First-principles data

PW91 predicts that ordered Sc₀.₅In₀.₅N (No. 123) has a frequency of the lowest Γ-point optical mode (negative values denote imaginary frequencies) of 146.0 1/cm.
LDA predicts that GaCo₄Ge₃ (No. 146) (+2% biaxial strain parallel to (11-20)) has a magnetic moment of 0.09 μB per atom.
PBEsol gives ordered Cd₀.₅Hg₀.₅S (No. 115) (+1% uniaxial deformation along [110]) an average volume per atom of 25.2 A^3/atom.
PBE gives Sr2AlTaO6 (P4/mmm) (+1% biaxial strain in the (001) plane) (remark: doubtful) a harmonic average of the effective mass of holes over crystal directions of 1.437 m0.
PBEsol predicts that In3GaP2As2 (Pmm2) (remark: without LO-TO splitting) has an ω_max(Γ) of 325 1/cm.
GFN1-xTB (tight binding) gives ordered In₀.₄Ga₀.₄Al₀.₂P (No. 22) an average volume per atom of 23.5 A^3/atom.
r2SCAN gives VW₃Se₈ (No. 156) a magnetic moment of 0.08 μB per atom.
PBE predicts that Hg₃Cd₃S₄Se₂ (No. 156) has an average volume per atom of 27.8 A^3/atom.
LDA predicts that ordered WS₀.₇₅Se₁.₂₅ (No. 156) (-1% biaxial strain parallel to (0001)) has a harmonic average of the effective mass of holes over crystal directions of 0.921 m0.
PBEsol predicts that Zr₃Si (No. 86) has an average volume per atom of 20.0 A^3/atom.
MACE-MPA-0 (machine-learned potential) predicts that Mo₂Nb (No. 164) (remark: without LO-TO splitting) has an ω_max(Γ) of 231 1/cm.
PBEsol gives LaRu3Si2 (P6/mmm) (-0.8% biaxial strain in the (0001) plane) a DOS within ~0.2 eV of EF of 0.939 states/eV per atom, an E_strain of 1.721 meV atom⁻¹ and a half-trace of the in-plane stress tensor (compression negative) of -1.925 GPa.